| Formula | Space group | System | Functional | Remark | Result |
|---|---|---|---|---|---|
| amorphous HfO2 with 6.7 OH per nm² | - | N atom (bonded to 2 N, and to Hf of the surface) of intact adsorbed benzotriazole, coverage 0.84 per nm² | r2SCAN ΔSCF on r2SCAN+rVV10 geometries | not checked against measurements; one small patch, and a learned potential made the glass | initial-state part of the N 1s shift (relative to N bonded to 2 N in gaseous benzotriazole) 0.81 eV |
| Si3N4/Si(001) stack | - | N atom (bonded to 4 Si at 1.78 to 1.98 Å; 3.0 Å from the defect's centre; 1.8 Å into the amorphous Si3N4 from the interface) at an N vacancy (charge 0; spin moment 1 μB; 3.3 Å into the amorphous Si3N4 from the interface) in a stack | PBEsol ΔSCF on HSE06 geometries | atoms' shifts narrowly missed their lab check; one small model of the interface | initial-state part of the N 1s shift (relative to the mean line inside the amorphous Si3N4 without the defect) 1.77 eV; final-state (screening) part of the N 1s shift (relative to the mean line inside the amorphous Si3N4 without the defect) -0.67 eV |
| BN | F-43m | C on N's site, charge +1, atom: N with 4 B at 1.51 to 1.62 Å, 2.6 Å from the defect | r2SCAN ΔSCF | such values missed their lab check | initial-state part of the N 1s shift (relative to the perfect crystal) 1.04 eV |
| β-trisilicon tetranitride | - | carbon–carbon defect pair (CSi–CN), charge +3, on the N site with 3 Si at 1.73 to 1.74 Å, atom: N with 1 C at 1.32 Å and 2 Si at 1.78 to 1.95 Å, 1.3 Å from the defect | r2SCAN ΔSCF | such values missed their lab check | initial-state part of the N 1s shift (relative to the same site in the perfect crystal) 4.06 eV |
| clean (111) surface of copper | - | N atom (bonded to 2 C, and to Cu of the surface) of intact adsorbed imidazole, surface coverage 1.14 nm⁻² | r2SCAN ΔSCF on r2SCAN+rVV10 geometries | not checked against measurements | initial-state part of the N 1s shift (relative to N bonded to 2 C in gaseous imidazole, after adding the adsorbate-free surface's work function) 2.93 eV |
| clean (111) surface of rhodium | - | N atom (in C6H18N3Sn; bonded to 2 C and Sn) of reacted Sn(NMe2)4 (split into C6H18N3Sn (on Rh) and C2H6N (on Rh)), surface coverage 1.01 nm⁻² | r2SCAN ΔSCF on r2SCAN+rVV10 geometries | not checked against measurements; other products may be lower | initial-state part of the N 1s shift (relative to N bonded to 2 C and Sn in gaseous Sn(NMe2)4, after adding the adsorbate-free surface's work function) 1.63 eV |
| bare (10-10) face of AlN | - | surface N atom (bonded to 3 Al, and to W of the adsorbate; 0.1 Å above the adsorbate-free surface's top heavy atom) beside intact adsorbed WF6, surface coverage 1.08 nm⁻² | r2SCAN ΔSCF on r2SCAN+rVV10 geometries | its lab check passed, but had no case like this; partly dissociated, with a bond stretched by over 18%; at best metastable, as a reacted form is lower | initial-state part of the N 1s shift (relative to the substrate's own line) 1.95 eV |
| clean (110) surface of molybdenum | - | N atom (in C4H12N2Sn; bonded to 2 C and Sn) of reacted Sn(NMe2)4 (split into C4H12N2Sn (on Mo) and 2 × C2H6N (on Mo)), surface coverage 0.89 nm⁻² | r2SCAN ΔSCF on r2SCAN+rVV10 geometries | not checked against measurements; other products may be lower | initial-state part of the N 1s shift (relative to N bonded to 2 C and Sn in gaseous Sn(NMe2)4, after adding the adsorbate-free surface's work function) 1.28 eV |
| bare TiN(100) | - | N atom (in C9H17HfN2; bonded to 2 C and Hf, and to Ti of the surface; one of 2 alike) of the adsorbed product of the step HfCp(NMe2)3 → Hf(C5H5)(NMe2)2* + NMe2*, coverage 0.86 per nm² | r2SCAN ΔSCF on r2SCAN+rVV10 geometries | not checked against measurements; the program warned about the relaxation's electronic state; the product may have lower forms | initial-state part of the N 1s shift (relative to N bonded to 2 C and Hf in gaseous HfCp(NMe2)3, after adding the adsorbate-free surface's work function) 0.93 eV |
| clean (0001) surface of ruthenium | - | N atom (in C8H24N4Ta; bonded to 2 C and Ta; N-C 1.44 Å, N-Ta 2.07 Å) of reacted Ta(NMe2)5 (split into C8H24N4Ta (on Ru) and C2H6N (on Ru)), surface coverage 0.99 nm⁻² | r2SCAN ΔSCF on r2SCAN+rVV10 geometries | not checked against measurements; other products may be lower | initial-state part of the N 1s shift (relative to N bonded to 2 C and Ta in gaseous Ta(NMe2)5, the mean over its unlike such atoms, after adding the adsorbate-free surface's work function) 1.77 eV |
| bare NiAl(110) | - | N atom (bonded to 2 C and Hf, and to Al of the surface) of intact adsorbed HfCp(NMe2)3, coverage 1.08 per nm² | r2SCAN ΔSCF on r2SCAN+rVV10 geometries | not checked against measurements | initial-state part of the N 1s shift (relative to N bonded to 2 C and Hf in gaseous HfCp(NMe2)3, after adding the adsorbate-free surface's work function) 2.37 eV |